hexagonal gallium nitride, Fe_Ga-Be_Ga complex, charge -1, spin 5/2, about C1 symmetry, nucleus: Ga with 4 N at 1.93 to 1.96 Å, 3.22 Å from the atom with the most spin by r2SCAN on HSE06 geometries -> ⁶⁹Ga quadrupolar coupling constant C_Q -3.05 MHz, Voronoi spin population of the atom 0.011 electrons
bare (111)-oriented platinum surface, ordered monolayer of the thiol C2H6S (R-SH → RS* + ½ H2, R = ethyl), surface density 4.28 molecules per nm², 2 in each cell by r2SCAN+rVV10 on rev-vdW-DF2 geometries (remark: not checked against measurements) -> ΔE_rxn per molecule (vs uncoated surface + gas, negative if favourable) -1.78 eV, work function of the unfunctionalized surface 5.84 eV
a-InGaZnO (In:Ga:Zn = 2:1:3), In atom (bonded to 4 O and 1 H; to 5 O without the defect; 1.91 Å from the defect) at an O vacancy holding one H (charge +1; as H on metal; the missing O was bonded to 1 In and 2 Zn; nearest metals Zn at 1.8 Å, In at 2.0 Å, Zn at 2.6 Å, Zn at 3.4 Å and Zn at 3.4 Å) by LAK on r2SCAN geometries (remark: such values missed their lab check, which had only other elements; a learned potential made the glass) -> ¹¹⁵In C_Q -307 MHz
cubic aluminum arsenide in F-43m, [111] compression with full transverse and shear relaxation by DFT (r2SCAN) -> elastic modulus E in the small-strain limit 140 GPa
single H trapped in an O vacancy in amorphous In2O3 (150-atom models), E_F − E_CBM = 0, vs. ½O2 and ½H2 by hybrid DFT (HSE06) (remark: a learned potential made the glass; not checked against measurements; some of its traps are shallow in r2SCAN, and may ionise in a larger cell) -> site-to-site variation (standard deviation) of ΔH_f for the defect with charge -1 0.90 eV
RhCp(CO)2 adsorbed on Rh(211) precovered with 11.2 H per nm², 1.78 nm² of surface per periodic cell by r2SCAN+rVV10//rev-vdW-DF2 (remark: the same calculation in rev-vdW-DF2 missed its lab check on clean surfaces; an adsorbate's ring lies on the surface, and has nearly left its metal; a bond is so stretched that an adsorbate may be little more than its pieces; it may split as it lands; the slab's lower magnetic state isn't used) -> ΔE_ads relative to the clean surface (positive = weaker adsorption) 1.08 eV
WCl5 adsorbed on bare Ta(110), coverage 0.81 per nm², reacted: split into WCl (on Ta) and 4 × Cl (on Ta), 4 W-Cl bonds opened by r2SCAN+rVV10 (remark: this method missed its lab check; other products may be lower) -> energy of reactive adsorption from the gas phase, negative for exothermic adsorption -10.18 eV
Si dangling bond (backed by two Si and one O) with added O near the interface of Al2O3 on Si(001), 0.6 Å deep in Si, interface 2, bottom Si(001)/Al2O3 interface by hybrid DFT (HSE06) (remark: one site in one model; the passivant also bonds to other atoms) -> net spin moment of the cell at charge -1 0.00 μB, nearest-neighbor distance of the O atom, to Si, charge state -1 1.615 Å, intrinsic atomic orbital charge, O atom, q = -1 -0.90 e